DFT results

When Cu3NbSe3S (space group No. 160) (-1% biaxial strain parallel to (11-20)) is calculated with PET-MAD-S 1.6 (machine-learned potential), the energy relative to the unstrained cell is 1.118 meV/atom and the mean in-plane stress, positive in tension is -0.791 GPa.
When low quartz (SiO2) (+0.75% biaxial strain parallel to (0001)) is calculated with Tersoff (force field), the lowest optical phonon at the zone centre (negative if imaginary) is 139.9 cm⁻¹.
We ran DFT-PBE on Y2MgZrO6 (space group P21/c) and found that its density is 5.200 g/cm³, its mean distance to the nearest neighbour is 2.105 Å, its lattice constant a is 8.022 Å, its lattice constant b is 5.406 Å, its lattice constant c is 5.735 Å and its β of the conventional cell is 91.23 °.
We ran PBE+D3(BJ) on α-TiNBr (+1.5% biaxial strain parallel to (001)) (remark: doubtful) and found that its electron effective mass is 0.26 m_e.
When Ti3Al (space group No. 225) is calculated with DFT-PBE, the density of states within about 0.2 eV of the Fermi level is 1.187 states/eV per atom, the mean Fermi velocity is 2.153 10⁵ m/s, the spin polarisation near the Fermi level is -14.86 % and the largest spin moment on one atom is 0.829 μB.
When Li2InFeO4 (space group F222) is calculated with DFT-PBE, the electron effective mass is 6.78 m_e.
When PtAu3Bi2Sn2 (space group No. 156) (at 1 GPa) is calculated with SevenNet-l3i5 (machine-learned potential), the volume is 24 Å³/atom.
We ran GFN1-xTB (tight binding) on HfTi3C3N (space group R3m) (-0.5% biaxial strain in the (0001) plane) and found that its volume is 10 Å³/atom.
When Ni3Cu3Sn2 (space group Pmm2) is calculated with DFT-r2SCAN, the lattice constant a is 4.265 Å, the lattice constant b is 5.376 Å, the lattice constant c is 4.609 Å, the density is 9.493 g/cm³, the mean distance to the nearest neighbour is 2.582 Å and the shortest distance from Ni to its first shell of neighbours is 2.598 Å.
We ran DFT-PBEsol on an atomically thin sheet of Bi2Sb4Se3Te6 (+1% equibiaxial in-plane strain) and found that its theoretical band gap is 0.5 eV.
We ran DFT-PBEsol on CdSnAs2 (space group R3m) (on the lattice of CdSnP2) and found that its mean distance to the nearest neighbour is 2.510 Å and its mean distance from the As site to its 4 nearest neighbours is 2.551 Å.
We ran DFT (LDA) on NaYF4 (space group No. 166) and found that its lowest optical phonon at the zone centre (negative if imaginary) is 110.3 cm⁻¹.
When CrTaN2 (space group No. 123) is calculated with DFT-PBE, the formation energy is -0.7 eV/atom.
We ran DFT-PBEsol on Pb2Hg3S5 (space group No. 119) and found that its electron effective mass is 0.36 m_e.
We ran GFN1-xTB (tight binding) on WPtS4 (space group No. 187) and found that its density of states within about 0.2 eV of the Fermi level is 0.650 states/eV per atom.
We ran PET-OMat-S (machine-learned potential) on Ge2SiN4 (space group No. 160) (+0.75% biaxial strain parallel to (0001)) and found that its energy relative to the unstrained cell is 2.020 meV/atom and its mean in-plane stress, positive in tension is 4.506 GPa.
We ran MACE-MPA-0 (machine-learned potential) on NaAgSe (space group No. 129) (+1.5% equibiaxial strain in (001), other strain components zero) (remark: without LO-TO splitting) and found that its highest zone-center phonon is 152 cm-1.
When Ag3NO4 (space group P-43n) is calculated with DFT-PBE, the volume is 13 Å³/atom.
We ran DFT-r2SCAN on Cs2YAgF6 (space group Fm-3m) (+4.5% biaxial strain in the (110) plane) (remark: without LO-TO splitting) and found that its highest zone-center phonon is 476 cm-1.
When Cd2ZnS2Se (space group No. 44) (-1.6% biaxial strain parallel to (010)) is calculated with DFT-PBEsol, the volume is 23 Å³/atom.
We ran r²SCAN+rVV10 on SnGe7Se8 (space group No. 8) (+1.6% biaxial strain parallel to (001)) (remark: doubtful: the k-points may have missed a band edge, or a crossing of bands) and found that its electron effective mass is 0.71 m_e.
We ran GFN1-xTB (tight binding) on Mo3ReS8 (space group No. 44) (remark: doubtful: it relaxed to a cell whose proportions differ from the given one's by over 8%) and found that its bulk modulus is 52 GPa.
We ran DFT-HSE06 on Sc3AlN4 (space group R-3m) and found that its theoretical band gap is 1.2 eV.
We ran HSE06@PBE on GaAlN2 (space group No. 8) (under uniaxial strain of +1% in the [010] direction, other dimensions fixed) and found that its theoretical smallest direct gap is 4.230 eV.
We ran RPBE on LiTl2Bi3Se6 (space group No. 12) and found that its theoretical smallest direct gap is 0.817 eV.
We ran MACE-MPA-0 (machine-learned potential) on Sc2InGaO6 (space group No. 148) (R-3 ordered phase, 100% dissimilar pairs) and found that its shear modulus (Hill average) is 68.95 GPa, its Young's modulus (Hill average) is 182.1 GPa, its highest zone-centre vibration of the computed cell is 652.5 cm⁻¹, its energy relative to the R3 order is 8.843 meV/atom, its Poisson's ratio (Hill average) is 0.321 and its longitudinal speed of sound in a polycrystal is 7.087 km/s.
When Pt4SiGe3 (space group Pm) is calculated with DFT-PBEsol, the lattice constant a is 5.710 Å, the lattice constant b is 3.680 Å, the lattice constant c is 6.036 Å, the density is 13.44 g/cm³, the mean distance to the nearest neighbour is 2.465 Å and the β of the conventional cell is 90.19 °.
When TiAlO3 (space group No. 194) is calculated with SCAN (remark: doubtful: the average over energy may be far from the value at the Fermi level itself, and can even change the other way), the density of states within about 0.2 eV of the Fermi level is 0.383 states/eV per atom.
We ran PET-OMAD-S (machine-learned potential) on Mo2RuCuAl8 (space group No. 25) and found that its bulk modulus is 110 GPa.
When NaMgAlO3 (space group No. 15) is calculated with PBE0@PBE, the theoretical band gap is 5.0 eV.
We ran SevenNet-0 (machine-learned potential) on AuCu9In2 (space group No. 65) (at 6 GPa) and found that its volume is 13 Å³/atom.
When SrCa2F6 (space group No. 139) (-2% biaxial strain parallel to (001)) is calculated with DFT-PBE, the static dielectric constant is 8.